Crystal  Symmetry  Theory  Remark  Result  experiment
Mg2RaH6  P4/mmm, #123  HSE  -  calculated lowest direct bandgap 4.12 eV; calculated SOC-corrected band gap 3.26 eV; calculated smallest same-k valence-to-conduction gap with SOC 4.13 eV  -
Hf4SrN6  Cmcm, #63  HSE  -  calculated lowest direct bandgap 1.39 eV; calculated SOC-corrected band gap 1.39 eV; calculated smallest same-k valence-to-conduction gap with SOC 1.39 eV  -
PdSnB2O6  P-1, #2  HSE  -  calculated lowest direct bandgap 3.15 eV; calculated SOC-corrected band gap 3.08 eV; calculated smallest same-k valence-to-conduction gap with SOC 3.14 eV  -
Cu2Se3O6  P-1  r2SCAN+rVV10  -  calculated lowest direct bandgap 0.28 eV  -
CrRbP2Se2S5  C2, #5  r2SCAN+rVV10  -  calculated lowest direct bandgap 2.00 eV  -
calcite LuBO3  R-3c  HSE  -  calculated lowest direct bandgap 7.34 eV; calculated SOC-corrected band gap 6.93 eV  -
K2PbF6 (potassium hexafluoroplumbate)  P-3m1, #164  HSE  -  calculated lowest direct bandgap 5.55 eV; calculated SOC-corrected band gap 5.53 eV; calculated smallest same-k valence-to-conduction gap with SOC 5.55 eV  -
Sb2O5 (antimony(V) oxide)  Cmmm, #65  HSE  -  calculated lowest direct bandgap 2.06 eV; calculated SOC-corrected band gap 1.29 eV; calculated smallest same-k valence-to-conduction gap with SOC 2.06 eV  Sb2O5 (phase not stated): band gap 3.0 eV (anodic passive film on the metal)
Sn3CoLi2O8  R-3m, #166  r2SCAN+U  -  calculated lowest direct bandgap 2.28 eV; calculated SOC-corrected band gap 2.24 eV  -
ErNaSe2  R-3m, #166  HSE  4f levels left out  calculated lowest direct bandgap 3.80 eV  -
ScAuTe2  P-421m, #113  HSE  -  calculated lowest direct bandgap 0.70 eV; calculated SOC-corrected band gap 0.46 eV; calculated smallest same-k valence-to-conduction gap with SOC 0.48 eV  -
LuBa2S3Br  P4/nmm, #129  HSE  -  calculated lowest direct bandgap 3.56 eV; calculated SOC-corrected band gap 3.31 eV  -
UPaO5  C2/c, #15  HSE  -  calculated lowest direct bandgap 3.55 eV  -
CdK2Ge2O6  C2221, #20  HSE  -  calculated lowest direct bandgap 4.22 eV; calculated SOC-corrected band gap 4.22 eV  -
Zr3CaK2O8  R3m, #160  r²SCAN  -  calculated lowest direct bandgap 4.78 eV  -
MgCuLi2F6  P1, #1  HSE  -  calculated lowest direct bandgap 4.87 eV  -
C3H6NNaO4  P21/c  HSE  -  calculated lowest direct bandgap 4.99 eV; calculated SOC-corrected band gap 4.99 eV  -
In2Pa2Se5  Cmce  r2SCAN+rVV10  -  calculated lowest direct bandgap 0.17 eV; calculated SOC-corrected band gap 0.06 eV  -
C14H26Cu2N4O10  P-1, #2  HSE  -  calculated lowest direct bandgap 3.63 eV  -
C11H8Br2N4  Cc, #9  HSE  -  calculated lowest direct bandgap 2.72 eV; calculated SOC-corrected band gap 2.72 eV  -
FeCuO3  R-3, #148  r2SCAN+U  -  calculated lowest direct bandgap 0.79 eV  -
EuSr3N2I2  P3m1, #156  HSE  -  calculated lowest direct bandgap 1.62 eV  -
SnLi2Cs2Br6  C2/m, #12  HSE  -  calculated lowest direct bandgap 3.96 eV; calculated SOC-corrected band gap 3.63 eV; calculated smallest same-k valence-to-conduction gap with SOC 3.90 eV  -
NpSrRbCl6  P-31c, #163  HSE  -  calculated lowest direct bandgap 3.88 eV  -